First-principles data

compound  symmetry  method  remark  electronic density of states near the Fermi level (within about 0.4 eV) [states/eV per atom]  spin polarisation in the vicinity of the Fermi level [%]
CoFe2O4  Fd-3m  DFT-PBEsol  doubtful  1.044  -34.60